DFT results

HgS2O7 (No. 2) by hybrid DFT (HSE06) -> calculated band gap 4.49 eV
Ga2Cu2TeSe3 (No. 5) by r²SCAN+rVV10 -> cell volume per atom 22.8 Å³ per atom
Ta3O6N (Cm) by hybrid DFT (HSE06) -> calculated band gap 3.38 eV
IrSbS (No. 29) by r²SCAN+rVV10 -> formation energy per atom -0.60 eV per atom
Gd4Te7 (No. 115) by DFT (r2SCAN) -> cell volume per atom 31.1 Å³ per atom
In4AgBa (100) surface (No. 63) by DFT (r2SCAN) -> specific surface energy 0.55 J m-2
V4Sr7Te12O41 (No. 2), Sb(Te) by r²SCAN, against HSE06's band edges -> donor ionization energy ΔED from the conduction band edge 2.22 eV, ionization energy of the deepest defect level, measured from the nearer band edge 1.77 eV, EA − EV of the dopant 1.77 eV
Pa3Si (No. 221) by DFT (r2SCAN) -> rigidity modulus 62 GPa, elastic modulus 158 GPa
indium monoiodide (No. 63) by hybrid DFT (HSE06) -> calculated smallest valence-to-conduction band separation at the same k-point 1.60 eV
RbPt4Si4 (I4/m), (110) surface by DFT (r2SCAN) -> specific surface energy 0.93 J m-2
Lu2Pt (Pnma), (011) surface by DFT (r2SCAN) -> workfunction 2.99 eV
CsZnF4 (P4/mmm) by DFT (r2SCAN) -> cell volume per atom 16.3 Å³ per atom